Computed values

gaseous RuCpMe(CO)2, name: dicarbonyl(cyclopentadienyl)(methyl)ruthenium / ωB97X-D3(BJ) / zero point energy (ZPE): 3.819 eV
α-quartz SiO2 (P3221), Mg on Si's site / DD-RSH-CAM (remark: this charge state isn't settled) / distance between Mg and its nearest neighbor O in the +3 charge state: 1.92 Å / displacement of Mg from the lattice site in charge state +3: 2.25 Å / distance between Mg and its nearest neighbor O in the +1 charge state: 1.78 Å / displacement of Mg from the lattice site in charge state +1: 0.18 Å / distance between Mg and its nearest neighbor O in the -1 charge state: 1.82 Å / displacement of Mg from the lattice site in charge state -1: 0.39 Å
freestanding HfO2 membrane with (100) faces and 6 cation layers, derived from the monoclinic P21/c polymorph, with 2 HF taken up on each face per 27 Å² cell / one-shot HSE06 on r2SCAN+rVV10 orbitals and geometries (remark: this method missed its lab check; sensitive to the arrangement of H; the k-mesh can miss a band edge) / depth of the bulk valence band maximum below the average of the two surface vacuum levels: 8.71 eV
gas-phase reaction SiH3N(C(CH3)(NCH3))(CH3) → SiHN(C(CH3)(NCH3))(CH3) + H2 / rev-vdW-DF2//PBE0-D3(BJ) (remark: the same calculation in ωB97M-V missed its lab check on main-group barriers) / ΔH‡(298 K), single step: 200.1 kJ/mol
bare tungsten(110), dicarbonyl(methylcyclopentadienyl)(nitrosyl)molybdenum adsorbed on a full inhibitor layer of acetic acid (bound by AcOH → C2H3O2* + ½ H2; 7.4 per nm²), 1.48 nm² cell / optB88-vdW//r2SCAN+rVV10 (remark: not checked against measurements) / non-dissociative adsorption energy (negative if bound): -0.65 eV
gas-phase dissociation SnMe(NH2)3⁻ → Sn(NH2)3⁻ + CH3 / ωB97M-V//ωB97X-D3(BJ) (remark: not checked against measurements; the ion is at best metastable) / E_diss at 0 K: 0.62 eV
interstitial In atom in OSG (SiCOH) with two methyl groups per three Si atoms, charge +1, mean over cells' lowest sites / r2SCAN (remark: the glass is a bond-switching model) / Bader effective charge of In, positive for electron loss: 0.91 e / net spin magnetization: 0 μ_B
gaseous InF3(NCMe), NCMe: acetonitrile / PBE0-D3(BJ) / R(In-F), central atom-ligand: 1.942 Å / R(In-N), central atom-ligand: 2.263 Å / IAO charge on the central In: 1.62 e / Bader charge of the central In atom: 2.08 e
gaseous Al(CH3CH(CH3)O)(N(CH3)2)2, 10 Pa in 100 Pa of N2 / unimolecular rate theory on PBE0-D3(BJ) (remark: the same calculation in ωB97M-V missed its lab check on main-group rates) / lg(k/s⁻¹) at 100 °C, total for one-step unimolecular decomposition: -7.6 / lg(k/s⁻¹) at 200 °C, total for one-step unimolecular decomposition: -3.1 / lg(k/s⁻¹) at 300 °C, total for one-step unimolecular decomposition: -0.2 / lg(k/s⁻¹) at 400 °C, total for one-step unimolecular decomposition: 1.9 / decomposition temperature at a total one-step unimolecular rate of 0.01 s⁻¹: 235 °C
aqueous cleavage of the B-N bond of B(OH)2-NHBH2 (a cluster model of boron nitride) by acid hydrolysis with H3O⁺, 3 further explicit waters, etchant at 1 mol/L, associative path / LC-ωPBE-D3(BJ)/SMD//B3LYP-D4 (remark: this method missed its lab check; the change with temperature is unreliable; probably too high, as the hydronium must stay beside the bond) / log10 of the per-bond transition state theory rate in s⁻¹ at 80 °C in 1 M etchant: -3.5 / log10 of the per-bond transition state theory rate in s⁻¹ at 160 °C in 1 M etchant: -2.3
Rh (Fm-3m, cubic), nickel impurity atom on the (111) facet, unreconstructed, with the B step (close-packed, with a triangular microfacet), on the vicinal (332) surface with terraces 12.3 Å wide, one Ni per 8.0 Å of step, with Ni in place of a top-layer Rh atom in the terrace's middle / PBEsol / height relative to the unrelaxed terrace: -0.12 Å / shortest Ni-Rh interatomic distance: 2.57 Å
zinc-blende BP (F-43m), Sn on P's site, charge -1, no free-carrier scattering, 1e20 defects/cm³ / HSE06 (partly with r2SCAN force constants) + T-matrix and Boltzmann transport (remark: the same calculation in r2SCAN missed its lab check on dopants that give free carriers) / average phonon-defect scattering rate at 1.5 THz due to the mass difference only: 0.31 ns⁻¹ / average phonon-defect scattering rate at 2 THz due to the mass difference only: 1.2 ns⁻¹ / average phonon-defect scattering rate at 3 THz due to the mass difference only: 9.9 ns⁻¹ / average phonon-defect scattering rate at 4 THz due to the mass difference only: 88 ns⁻¹ / average phonon-defect scattering rate at 6 THz due to the mass difference only: 180 ns⁻¹ / average phonon-defect scattering rate at 8 THz due to the mass difference only: 80 ns⁻¹
gas-phase dissociation GaH2(NEtMe) → GaH(NEtMe) + H / PBE0-D3(BJ)//ωB97X-D3(BJ) (remark: not checked against measurements) / energy required to break the bond at T = 0 K: 3.32 eV
Ga dangling bond (backed by three N) with added H near the interface of SiO2 on GaN(1-100), 0.6 Å into the GaN from interface 1 / HSE06 (remark: one site in one model; a metastable level; a lower structure may be missing; the passivant doesn't stay bonded at the defect; the defect moves or rebonds away from this site; this method missed its lab check) / thermodynamic charge transition level ε(+2/+1) referenced to the GaN valence band maximum: 2.36 eV / thermodynamic charge transition level ε(+1/0) referenced to the GaN valence band maximum: 1.27 eV
wz-ZnO:Na,B with 4.17% Na and 4.17% B as percentages of all cation sites, stress-free, one quasi-random Zn44Na2B2O48 cell / r2SCAN+rVV10 (remark: not checked against measurements) / k_t²: 7.8 %
gaseous PbS, name: lead monosulfide / binary-encounter-Bethe (BEB) theory on Hartree-Fock orbitals with an ωB97M-V threshold (remark: not checked against measurements; too low, as an outer core shell is left out) / maximum total electron-impact ionization cross section: 9.34 Å² / electron energy at the peak of the ionisation cross section: 48 eV
V_O defect in amorphous In-Ga oxide, In/Ga = 3/1, mean over 5 sites with 2 In + 1 Ga around the O site / HSE06 (remark: a learned potential made the glass; probably too shallow; leaves out levels buried in the valence band; some of its traps are shallow in r2SCAN, and may ionise in a larger cell) / EKS − E_CBM for the filled defect level, q = 0: -1.04 eV
β-Si3N4, C substitutional on N complexed with the O interstitial, charge 0, spin 1/2, on the N site with 3 Si at a mean 1.74 Å, about Cs symmetry, nucleus: Si with 3 N at 1.71 to 1.74 Å and 1 C at 1.85 Å, 2.4 Å from the atom with the most spin / PBEsol on HSE06 geometries / Voronoi atomic spin population ρ: 0.004 electrons
4H-SiC, Cl substitutional on C complexed with the O interstitial, 4H polytype, charge 0, spin 1/2, on the quasi-cubic site of C, about Cs symmetry, nucleus: Si with 4 C at 1.87 to 1.89 Å, 4.83 Å from the atom with the most spin, mean of 2 alike / HSE06 (remark: the isotropic part lacks core polarization) / ²⁹Si principal hyperfine coupling constant (smallest in magnitude): -25.9 MHz / intermediate-magnitude principal value of the ²⁹Si hyperfine tensor: -26.1 MHz / silicon-29 hyperfine interaction along the principal axis of strongest coupling: -30.4 MHz
zinc-blende AlP (F-43m, cubic), Ga substitutional on Al, neutral, 1e20 defects/cm³ / PBEsol (partly with r2SCAN force constants) + T-matrix and Boltzmann transport (remark: the same calculation in r2SCAN missed its lab check) / 300 K lattice thermal conductivity with phonon MFPs boundary-limited to 20 nm: 10.3 W/(m K) / 300 K lattice thermal conductivity with phonon MFPs boundary-limited to 100 nm: 21.0 W/(m K) / 300 K lattice thermal conductivity with phonon MFPs boundary-limited to 1000 nm: 36.1 W/(m K)
dissociation of adsorbed CH3 into adsorbed CH2 and H on Mo(321) / rev-vdW-DF2 (remark: this method missed its lab check) / activation energy (Ea) relative to the adsorbed reactant state: 0.70 eV
NiAl (Pm-3m, cubic), magnesium impurity atoms dissolved, rich limits set by the pure elements or spontaneous vacancies, ignoring other compounds / optB86b-vdW on r2SCAN geometries (remark: the same calculation in r2SCAN missed its lab check; this route is in doubt) / equilibrium activation energy for diffusion by the Ni vacancy mechanism, relative to its most stable site (Ni-rich limit): 6.00 eV / equilibrium activation energy for diffusion by the Al vacancy mechanism, relative to its most stable site (Ni-rich limit): 2.59 eV / equilibrium activation energy for diffusion by the Ni vacancy mechanism, relative to its most stable site (Al-rich limit): 2.81 eV / equilibrium activation energy for diffusion by the Al vacancy mechanism, relative to its most stable site (Al-rich limit): 3.65 eV
wurtzite GaN (P63mc, hexagonal), antisite N on the Ga sublattice, charge +1, spin 1/2, about C3v symmetry, nucleus: Ga with 4 N at 1.95 to 1.97 Å, 5.57 Å from the atom with the most spin / DD-PBE0 on HSE06 geometries / nuclear quadrupole coupling constant (NQCC) of gallium-69: 6.15 MHz / Voronoi atomic spin population ρ: 0.000 electrons
amorphous InGaZnO4, O atom (bonded to 1 In, 1 Ga and 2 Zn; 2.72 Å from the defect) at interstitial H (charge -1; as H on metal; nearest metals Zn at 1.8 Å, In at 2.0 Å, Ga at 2.8 Å, Ga at 3.1 Å and In at 3.2 Å) / r2SCAN (remark: such values missed their lab check; a learned potential made the glass; usually not the lowest form at this charge; the sign means little, as η is near 1) / ¹⁷O C_Q: -2.44 MHz / quadrupolar asymmetry: 0.93
the reaction cyclo[C(CH2CH3)CH2CH2CH2CH]* → cyclo[C(CH2CH3)CH2CH2CHCH]* + H* on Ni/Si-terminated NiSi(010) (axes b < a < c) / harmonic transition-state theory on rev-vdW-DF2 (remark: this method missed its lab check on barriers) / log10 of the forward rate constant in s⁻¹ at 200 °C: 1.1 / log10 of the forward rate constant in s⁻¹ at 300 °C: 3.1 / log10 of the forward rate constant in s⁻¹ at 400 °C: 4.6 / log10(k_rev/s⁻¹) at 300 °C, per site at unit coverages: 5.5 / log10 of the reactive sticking coefficient at 300 °C: 0.0
Cl on O's site in amorphous In-Zn oxide (In:Zn = 1:2), at an O site originally bonded to Zn at 1.95 Å, Zn at 2.03 Å, In at 2.12 Å, In at 2.51 Å / HISS (remark: a learned potential made the glass; not checked against measurements; one site in one model; includes a lasting rearrangement of the glass) / (+/−) charge transition level below the CBM: -0.64 eV
the gas-phase dissociative electron attachment e⁻ + SO2Br → SO2⁻ + Br / ωB97M-V//ωB97X-D3(BJ) (remark: not checked against measurements) / thermodynamic threshold (T = 0 K): -1.26 eV
gas-phase dissociative ionization e⁻ + SiF3(SMe) → SiF3 + SMe⁺ + 2 e⁻ / ωB97M-V//ωB97X-D3(BJ) (remark: not checked against measurements) / thermodynamic threshold (T = 0 K): 13.25 eV
SiF2 on the Si-terminated (110) surface of Mo5Si3 / detailed balance with unit sticking on rev-vdW-DF2 (remark: this method missed its lab check on binding energies) / log10 k_des (s⁻¹) at 200 °C: -6.0 / log10 k_des (s⁻¹) at 300 °C: -2.1 / log10 k_des (s⁻¹) at 400 °C: 0.7
reaction Cu(cod)* → Cu* + cod* on Al-terminated θ-CuAl2(001), cod: 1,5-cyclooctadiene / harmonic transition-state theory on rev-vdW-DF2 (remark: this method missed its lab check on barriers; the surface itself rearranges; the saddle has no imaginary mode on a rigid slab) / log10(k_rev/s⁻¹) at 300 °C, per site at unit coverages: 7.8
HfO2:Gd (Pca2₁, 12.5% cation-site substitution, 3.12% of O sites vacant for charge balance), (111) film at -2% biaxial strain, one quasi-random Hf28Gd4O62 cell / r2SCAN+rVV10 (remark: not checked against measurements) / lattice parameter a: 5.208 Å / b-axis length: 5.038 Å / c: 5.103 Å
the reaction CCHCHCHO* → CCHCHCO* + H* on Ru(10-11) / rev-vdW-DF2 / dTS(C-H), breaking bond: 1.44 Å / TS imaginary mode frequency with a frozen slab (absolute value): 679 1/cm / q_Bader(ads) at the TS: -1.20 e / zero-point vibrational energy correction to the forward reaction barrier: -0.14 eV